TM run on (110) L10 CoNi surface, film thickness 8.6 Å finished: density of states within about 0.2 eV of the Fermi level = 1.030 states/eV per atom, spin polarisation near the Fermi level = -69.95 %, largest spin moment on one atom = 1.990 μB
TASK run on Pt5 Rh4 (space group I4/mmm) finished: density of states within about 0.2 eV of the Fermi level = 1.728 states/eV per atom
DFT-LDA run on L12 AgCu3 (space group Pm-3m), (111) surface, 8.6 Å film finished: density of states within about 0.2 eV of the Fermi level = 0.262 states/eV per atom
hybrid DFT (HSE06) run on MnNiN2 (space group I-42d) finished: density of states within about 0.2 eV of the Fermi level = 0.622 states/eV per atom
DFT-LDA run on Ge1 Y1 (space group Pnma) finished: density of states within about 0.2 eV of the Fermi level = 0.473 states/eV per atom
hybrid DFT (HSE06) run on Ag2 Cr1 O2, slab model of the (10-10) surface, about 10 Å thick, with sodium in place of the outermost silver finished: density of states within about 0.2 eV of the Fermi level = 0.120 states/eV per atom, spin polarisation near the Fermi level = 62.07 %, largest spin moment on one atom = 2.573 μB
DFT (r2SCAN) run on (101) ordered Ta2Ge0.5Si0.5 surface (space group P4/mcc), film thickness 7.9 Å finished: density of states within about 0.2 eV of the Fermi level = 0.729 states/eV per atom
HSEsol run on Fe5Si (space group Cmmm), (010) surface, 11.8 Å film finished: density of states within about 0.2 eV of the Fermi level = 0.365 states/eV per atom, spin polarisation near the Fermi level = -39.28 %, largest spin moment on one atom = 3.107 μB
MS-PBEl run on Cl2 Hf1 Te2 (space group C2/m) finished: density of states within about 0.2 eV of the Fermi level = 0.194 states/eV per atom
r²SCAN+D3(BJ)-ATM run on (110) Mg4 Sn3 Zn1 surface (space group P4/mmm), film thickness 4.5 Å (remark: doubtful) finished: density of states within about 0.2 eV of the Fermi level = 0.427 states/eV per atom
optB88-vdW run on (11-20) Ba1 Ir1 O3 surface (space group P6_3mc), film thickness 11.4 Å finished: density of states within about 0.2 eV of the Fermi level = 0.458 states/eV per atom
DFT (r2SCAN) run on N1 Sb2 Sr4, slab model of the (100) surface, approximately 10 Å thick, indexed in the unit cell of the ordered structure finished: density of states within about 0.2 eV of the Fermi level = 1.031 states/eV per atom
r²SCAN+rVV10 run on Ni4 Pd1 Sc5 (space group P4/mmm) finished: density of states within about 0.2 eV of the Fermi level = 0.644 states/eV per atom
hybrid DFT (HSE06) run on (001) Co1 Mo5 Ta6 surface (space group Immm), film thickness 13.5 Å finished: density of states within about 0.2 eV of the Fermi level = 0.554 states/eV per atom
vdW-DF-cx run on (100) Au2 Pd1 Sn6 surface (space group C2/m), film thickness 10.1 Å (remark: doubtful) finished: density of states within about 0.2 eV of the Fermi level = 0.555 states/eV per atom
HSEsol run on MnFe2PdNi2, (110) film, about 7 Å thick (on the ordered crystal's own axes), with Pt for the outermost Mn finished: density of states within about 0.2 eV of the Fermi level = 0.322 states/eV per atom, spin polarisation near the Fermi level = -42.09 %, largest spin moment on one atom = 3.947 μB
DFT-LDA run on (100) Ag1 Au2 surface (space group Pnma), film thickness 8.7 Å (remark: doubtful) finished: density of states within about 0.2 eV of the Fermi level = 0.298 states/eV per atom
WC run on Ag1 Pd4 Sn1, slab model of the (100) surface, ≈8-Å-thick layer with the outermost Pd substituted by Au, indices in the ordered crystal's lattice basis (remark: doubtful) finished: density of states within about 0.2 eV of the Fermi level = 0.345 states/eV per atom
HSEsol run on (11-20) C2 Ge1 Hf4 P1 surface (space group P-6m2), film thickness 8.3 Å finished: density of states within about 0.2 eV of the Fermi level = 0.245 states/eV per atom
hybrid DFT (HSE06) run on Ge1 Zr2, slab model of the (100) surface, about 8 Å thick, with tin in place of the outermost germanium finished: density of states within about 0.2 eV of the Fermi level = 0.863 states/eV per atom
hybrid DFT (HSE06) run on (110) Lu1 Po1 surface (space group Fm-3m), film thickness 6.5 Å (remark: doubtful) finished: density of states within about 0.2 eV of the Fermi level = 0.697 states/eV per atom
WC run on (11-20) ordered YTe0.5S0.5 surface (space group R3m), film thickness 7.9 Å finished: density of states within about 0.2 eV of the Fermi level = 0.719 states/eV per atom
DFT (r2SCAN) run on (10-11) Cr1 V4 surface (space group R-3m), film thickness 6.9 Å finished: density of states within about 0.2 eV of the Fermi level = 1.229 states/eV per atom
DFT (r2SCAN) run on (010) Au2 Co1 La5 surface (space group Pbam), film thickness 12.4 Å finished: density of states within about 0.2 eV of the Fermi level = 0.943 states/eV per atom
DFT-LDA run on RuAgCu2, (11-20) film, about 8 Å thick, with Mg for the outermost Ag finished: density of states within about 0.2 eV of the Fermi level = 0.805 states/eV per atom, spin polarisation near the Fermi level = 0.79 %, largest spin moment on one atom = 0.145 μB
hybrid DFT (HSE06) run on Cu1 In1 Rh1 Zr1, slab model of the (110) surface, about 9 Å thick, with gold in place of the outermost copper finished: density of states within about 0.2 eV of the Fermi level = 0.512 states/eV per atom
DFT (r2SCAN) run on (11-20) Cu1 Ga1 Zr1 surface (space group P-6m2), film thickness 8.3 Å (remark: doubtful: the cells may differ in a second way, such as a distortion that only some of them made, so their differences needn't come from the stated change) finished: density of states within about 0.2 eV of the Fermi level = 0.789 states/eV per atom
BLYP run on Ba2AuCu (space group Amm2), (010) surface, 9.1 Å film (remark: doubtful) finished: density of states within about 0.2 eV of the Fermi level = 0.827 states/eV per atom
DFT (PBEsol) run on Co3 Hf2 Sc2 (space group R-3m) finished: density of states within about 0.2 eV of the Fermi level = 0.578 states/eV per atom, shear modulus (Hill average) = 55.61 GPa, Young's modulus (Hill average) = 146.1 GPa, elastic constant C11 = 196.6 GPa, elastic constant C12 = 88.89 GPa, elastic constant C13 = 102.8 GPa
HSEsol+SOC run on LaIrSbO (space group P4/nmm), (100) surface, 6.3 Å film finished: density of states within about 0.2 eV of the Fermi level = 0.300 states/eV per atom
PBEsol+SOC run on Ag4 Al2 Mg1 (space group R-3m) finished: density of states within about 0.2 eV of the Fermi level = 0.280 states/eV per atom
DFT (r2SCAN) run on Al2 B6 Mg1 (space group P6/mmm) finished: density of states within about 0.2 eV of the Fermi level = 0.084 states/eV per atom